DFT results

Sn3Ge2C in P3m1 was studied in PET-OMat-S (machine-learned potential), where its heat of formation equals 0.4 eV atom⁻¹.
Within SevenNet-0 (machine-learned potential), KLiNb₂O₆ in R3 is found to have a heat of formation of -2.4 eV atom⁻¹.
TaMoC₂ in P4/mmm was studied in LAK (remark: doubtful: it includes the strain energy of another functional's geometry), where its heat of formation equals -0.2 eV atom⁻¹.
Al4Te2SeS in P3 was studied in PBE+D3(BJ), where its heat of formation equals -0.5 eV atom⁻¹.